Compound  Symmetry  Functional  Remark  Computed electronic band gap [eV]
tetragonal SnZrTe  P4/nmm, No. 129  DFT-HSE06  -  0.00
Er4Sc2O9  C2/m  DFT-HSE06  4f levels left out  5.43
monoclinic VCoCs$_2$O$_5$  P2$_1$, No. 4  DFT-r2SCAN  -  0.78
monoclinic CuRbCl$_4$  C2/c, No. 15  DFT-r2SCAN  -  0.89
ZrI3  Cmcm  DFT-HSE06  -  1.06
orthorhombic Ti$_5$O$_{16}$S$_2$  I222, No. 23  DFT-HSE06  -  5.00
monoclinic tetralithium orthosilicate  C2, No. 5  DFT-r2SCAN  -  5.98
beta1-AlCu$_3$  -  DFT-r2SCAN  -  0.00
CaGe2Cl4  P-3m1  HSEsol  -  1.11
tetragonal InRbTe$_2$  I4/mcm, No. 140  DD-r2SCANH with spin-orbit coupling  -  2.03
monoclinic LaBO$_2$F$_2$  C2, No. 5  DFT-HSE06  -  7.13
rhombohedral ScKS$_2$  R$\bar{3}$m, No. 166  DFT-HSE06  -  2.78